Calculated properties

| Crystal | Functional | Remark | Result |
|---|---|---|---|
| ZrS$_{2}$ (0001)/Bi$_{2}$Se$_{3}$ (0001) interface | r2SCAN+rVV10 | - | W$_{sep}$ 0.245 J m⁻²; shortest nearest-neighbour distance across the interface 3.41 Å; interface dipole Δ 0.140 eV |
| TiO (20$\bar{1}$)/MgO (100) interface | r2SCAN+rVV10 | this method failed a lab check: work of separation | W$_{sep}$ 2.38 J m⁻² |
| YF$_{3}$ (010)/SiGe (110) interface | r2SCAN+rVV10 | - | W$_{sep}$ 0.509 J m⁻²; shortest nearest-neighbour distance across the interface 1.70 Å; interface dipole Δ -0.725 eV |
| LaOCl (001)/MgGeP$_{2}$ (001) interface | r2SCAN+rVV10 | - | W$_{sep}$ 0.494 J m⁻²; shortest nearest-neighbour distance across the interface 2.60 Å; interface dipole Δ -0.307 eV |
| interface between W (110) and HfO$_{2}$ (100) (polar orthorhombic hafnia type) | r2SCAN+rVV10 | this method failed a lab check: a work of adhesion's change between two substrates | W$_{sep}$ 2.09 J m⁻²; work of adhesion (capped at twice the metal surface energy) 2.09 J m⁻²; Young's contact angle 118 deg |
| BaTe (100)/SnO (001) interface | r2SCAN+rVV10 | - | W$_{sep}$ 0.281 J m⁻²; shortest nearest-neighbour distance across the interface 3.76 Å; interface dipole Δ -0.0733 eV |
| Pt$_{6}$Si$_{5}$ (001)/GaS (0001) interface | r2SCAN+rVV10 | this method failed a lab check: work of separation | W$_{sep}$ 0.854 J m⁻² |
| Ru (10$\bar{1}$1)/cubic ZnS (110) interface | r2SCAN+rVV10 | this method failed a lab check: work of separation | W$_{sep}$ 2.40 J m⁻² |
| I41/a HfGeO4(112) on I41/amd ZrSiO4(100) | r2SCAN+rVV10 | - | W$_{sep}$ 2.00 J m⁻²; shortest nearest-neighbour distance across the interface 1.82 Å; interface dipole Δ 0.0935 eV |
| CuSe$_{2}$ (010)/MgI$_{2}$ (0001) interface | r2SCAN+rVV10 | this method failed a lab check: work of separation | W$_{sep}$ 0.229 J m⁻² |
| LaCuOS (001)/ZrSe$_{2}$ (0001) interface | r2SCAN+rVV10 | - | W$_{sep}$ 0.748 J m⁻²; shortest nearest-neighbour distance across the interface 2.32 Å; interface dipole Δ -0.975 eV |
| Ir (111)/NdSb (100) interface | r2SCAN+rVV10 | - | W$_{sep}$ 2.63 J m⁻²; shortest nearest-neighbour distance across the interface 2.68 Å; ΔΦ (Ir relative to NdSb) 1.66 eV |